Task: estimate the r²SCAN + SOC result for LuB2C2 [P4/mbm] (r2SCAN structure).
Answer: specific Sharvin conductance, (001) plane 0.533 ×10¹⁵ S/m², specific Sharvin conductance, (100) plane 0.484 ×10¹⁵ S/m², specific Sharvin conductance, (110) plane 0.490 ×10¹⁵ S/m², specific Sharvin conductance, (101) plane 0.492 ×10¹⁵ S/m² and specific Sharvin conductance, (111) plane 0.490 ×10¹⁵ S/m²

Q: What does LAK give for Cs [Fm-3m] (r2SCAN structure)?
A: The specific Sharvin conductance, (001) plane is 0.236 ×10¹⁵ S/m², the specific Sharvin conductance, (110) plane is 0.241 ×10¹⁵ S/m² and the specific Sharvin conductance, (111) plane is 0.234 ×10¹⁵ S/m².

Task: estimate the DFT-PBEsol result for YZn<sub>12</sub> [#139] (r2SCAN-relaxed structure).
Answer: specific Sharvin conductance, (001) plane 0.586 ×10¹⁵ S/m², specific Sharvin conductance, (100) plane 0.391 ×10¹⁵ S/m², specific Sharvin conductance, (110) plane 0.410 ×10¹⁵ S/m², specific Sharvin conductance, (101) plane 0.545 ×10¹⁵ S/m² and specific Sharvin conductance, (111) plane 0.520 ×10¹⁵ S/m²

Q: What does DFT-HSE06 give for Nb<sub>2</sub>OsB<sub>2</sub> [#128] (r2SCAN-relaxed structure)?
A: The specific Sharvin conductance, (001) plane is 0.375 ×10¹⁵ S/m², the specific Sharvin conductance, (100) plane is 0.367 ×10¹⁵ S/m², the specific Sharvin conductance, (110) plane is 0.365 ×10¹⁵ S/m², the specific Sharvin conductance, (101) plane is 0.385 ×10¹⁵ S/m² and the specific Sharvin conductance, (111) plane is 0.380 ×10¹⁵ S/m².

Q: What does r²SCAN + SOC give for alpha-zirconium monosilicide [#62] (r²SCAN geometry, b < c < a setting)?
A: The specific Sharvin conductance, (111) plane is 0.236 ×10¹⁵ S/m².

Task: estimate the DFT-PBEsol result for L12 scandium trialuminide (r2SCAN-relaxed structure).
Answer: specific Sharvin conductance, (001) plane 0.582 ×10¹⁵ S/m², specific Sharvin conductance, (110) plane 0.574 ×10¹⁵ S/m² and specific Sharvin conductance, (111) plane 0.547 ×10¹⁵ S/m²

Q: What does DFT-HSE06 give for NbPd2 [Immm] (r2SCAN structure, axes a < b < c)?
A: The specific Sharvin conductance, (001) plane is 0.577 ×10¹⁵ S/m², the specific Sharvin conductance, (100) plane is 1.01 ×10¹⁵ S/m², the specific Sharvin conductance, (010) plane is 0.888 ×10¹⁵ S/m², the specific Sharvin conductance, (110) plane is 0.993 ×10¹⁵ S/m², the specific Sharvin conductance, (101) plane is 0.999 ×10¹⁵ S/m² and the specific Sharvin conductance, (011) plane is 0.844 ×10¹⁵ S/m².

Q: What does LAK give for BaRu<sub>3</sub>Sn<sub>6</sub> [#63] (r2SCAN-relaxed structure, c < a < b)?
A: The specific Sharvin conductance, (111) plane is 0.282 ×10¹⁵ S/m².

Q: What does r²SCAN + SOC give for CrB-type HfAl [Cmcm] (remark: not checked against measurements)?
A: The specific Sharvin conductance, (001) plane is 0.420 ×10¹⁵ S/m², the specific Sharvin conductance, (100) plane is 0.827 ×10¹⁵ S/m², the specific Sharvin conductance, (010) plane is 0.403 ×10¹⁵ S/m², the specific Sharvin conductance, (110) plane is 0.809 ×10¹⁵ S/m², the specific Sharvin conductance, (101) plane is 0.737 ×10¹⁵ S/m² and the specific Sharvin conductance, (011) plane is 0.417 ×10¹⁵ S/m².

Task: estimate the DFT-HSE06 result for LiPtGa2 [Fm-3m] (remark: not checked against measurements).
Answer: specific Sharvin conductance, (001) plane 0.686 ×10¹⁵ S/m², specific Sharvin conductance, (110) plane 0.678 ×10¹⁵ S/m², specific Sharvin conductance, (111) plane 0.708 ×10¹⁵ S/m² and orientation-averaged ballistic conductance per unit area 0.690 ×10¹⁵ S/m²

Task: estimate the LAK result for ZrCo<sub>3</sub>B<sub>2</sub> [#191] (remark: not checked against measurements; the lattice has imaginary phonons at 295 K in one or more functionals).
Answer: specific Sharvin conductance, (0001) plane 1.02 ×10¹⁵ S/m², specific Sharvin conductance, (10-10) plane 0.381 ×10¹⁵ S/m², specific Sharvin conductance, (11-20) plane 0.379 ×10¹⁵ S/m², specific Sharvin conductance, (10-11) plane 0.884 ×10¹⁵ S/m² and orientation-averaged ballistic conductance per unit area 0.663 ×10¹⁵ S/m²

Task: estimate the LAK result for RuSb [#62] (structure optimized with r2SCAN, axes chosen so that c > a > b).
Answer: specific Sharvin conductance, (111) plane 0.655 ×10¹⁵ S/m²

Q: What does TASK give for L12 NbZn<sub>3</sub> (remark: not checked against measurements)?
A: The specific Sharvin conductance, (001) plane is 0.492 ×10¹⁵ S/m², the specific Sharvin conductance, (110) plane is 0.505 ×10¹⁵ S/m², the specific Sharvin conductance, (111) plane is 0.479 ×10¹⁵ S/m² and the orientation-averaged ballistic conductance per unit area is 0.500 ×10¹⁵ S/m².

Q: What does r²SCAN + SOC give for Li<sub>2</sub>La<sub>2</sub>Ge<sub>3</sub> [#63] (relaxed using the r2SCAN functional, a the shortest axis and b the longest)?
A: The specific Sharvin conductance, (001) plane is 0.107 ×10¹⁵ S/m², the specific Sharvin conductance, (100) plane is 0.106 ×10¹⁵ S/m², the specific Sharvin conductance, (010) plane is 0.0536 ×10¹⁵ S/m², the specific Sharvin conductance, (110) plane is 0.105 ×10¹⁵ S/m², the specific Sharvin conductance, (101) plane is 0.108 ×10¹⁵ S/m² and the specific Sharvin conductance, (011) plane is 0.103 ×10¹⁵ S/m².

Task: estimate the r²SCAN + SOC result for CsC8 [P6/mmm] (r2SCAN structure).
Answer: specific Sharvin conductance, (0001) plane 0.0827 ×10¹⁵ S/m², specific Sharvin conductance, (10-10) plane 0.412 ×10¹⁵ S/m², specific Sharvin conductance, (11-20) plane 0.428 ×10¹⁵ S/m² and specific Sharvin conductance, (10-11) plane 0.342 ×10¹⁵ S/m²

Task: estimate the DFT-r2SCAN result for spinel CuRh<sub>2</sub>S<sub>4</sub> (r2SCAN-relaxed structure).
Answer: specific Sharvin conductance, (001) plane 0.263 ×10¹⁵ S/m², specific Sharvin conductance, (110) plane 0.291 ×10¹⁵ S/m² and specific Sharvin conductance, (111) plane 0.309 ×10¹⁵ S/m²